{"compound": "substitutional Al at a site 1.5 Å below the W(100) surface", "method": "rev-vdW-DF2", "height of the aluminum atom over the uppermost atoms of the pristine surface [angstrom]": -1.54, "shift of Al from its lattice site [angstrom]": 0.11, "Al–W nearest-neighbour distance [angstrom]": 2.58, "net charge on aluminum (Bader partitioning) [e]": 1.52, "max. host atom displacement [angstrom]": 0.05}
{"compound": "hydroxylated m-ZrO2(-111) slab with 4.5 bridge-bonded OH per nm² of surface", "system": "surface O atom (bonded to 3 Zr, and to B of the adsorbate; 1.0 Å below the adsorbate-free surface's top heavy atom) beside the adsorbed product of the step O-H* + BCl3 → O-BCl2* + HCl, θ = 0.75 nm⁻²", "method": "r²SCAN ΔSCF on r²SCAN+rVV10 geometries", "remark": "its lab check passed, but had no case like this; the product may have lower forms", "O 1s core ionization energy (relative to the vacuum level of the surface with no adsorbate, calibrated using one experimental peak) [eV]": 535.62, "O 1s chemical shift referenced to the substrate's own O 1s line [eV]": 0.96, "initial-state O 1s chemical shift referenced to the substrate signal [eV]": 0.39, "final-state (screening) contribution to the O 1s binding energy shift from the substrate line [eV]": 0.57}
{"compound": "Ti replacing Hf in the Mo(110)/m-HfO2(010)/Mo(110) MIM stack", "system": "interface #1, 2.6 Å from the electrode's outermost atomic layer, first shell of 1 Mo and 5 O, 9.4×10¹³/cm²", "method": "DFT-PBEsol", "remark": "one site in one model", "Bader electrons gained by the electrode from the defect": -0.16, "Bader partial charge of Ti [e]": 1.90}
{"compound": "AlN", "system": "complex formed by substitutional lithium on the aluminum site and substitutional magnesium on the aluminum site, charge -1, spin 1, about Cs symmetry, nucleus: Al with 4 N at 1.85 to 1.91 Å, 1.85 Å from the atom with the most spin, mean of 2 alike", "method": "hybrid DFT (HSE06)", "remark": "the isotropic part lacks core polarization", "aluminum-27 A-tensor principal value closest to zero [MHz]": -13.3, "intermediate-magnitude principal value of the ²⁷Al hyperfine tensor [MHz]": -14.9, "aluminum-27 A-tensor principal value with the largest magnitude [MHz]": -15.1}